Simulation summary

cubic xenon (space group Im$\bar{3}$m, No. 229) / rVV10 / volume per atom: 55.6 Å³/atom
monoclinic In$_{2}$BiO$_{5}$ (space group C2/c, No. 15) / MACE-MPA-0 (machine-learned potential) / K$_{0}$: 121 GPa